Simulation summary

DFT-HSE06 gives a nitrogen–silicon defect pair (N_O–Si_In) in cubic In2O3 (charge +3, spin 1/2, on the In site with 6 O at a mean 2.19 Å, about C1 symmetry, nucleus: In with 6 O at 2.12 to 2.31 Å, 3.21 Å from the atom with the most spin) a quadrupole coupling eQVzz/h of ¹¹⁵In of 175 MHz, a field-gradient asymmetry η of 0.34, a net spin on the atom (in its Voronoi cell) of 0.008 electrons, a net s spin on the atom (in its PAW sphere) of 0.003 electrons, a net p spin on the atom (in its PAW sphere) of 0.004 electrons and a net d spin on the atom (in its PAW sphere) of 0.003 electrons.
r2SCAN on HSE06 geometries gives a zinc-site vacancy (V_Zn) in InGaZnO4 [P2/m] (Ga and Zn ordered in rows, charge -1, spin 1/2, about Cs symmetry, nucleus: In with 6 O at 2.13 to 2.23 Å, 2.21 Å from the atom with the most spin, mean of 2 alike) (remark: this charge is never the stable one) a quadrupole coupling eQVzz/h of ¹¹⁵In of 183 MHz and a net spin on the atom (in its Voronoi cell) of -0.006 electrons.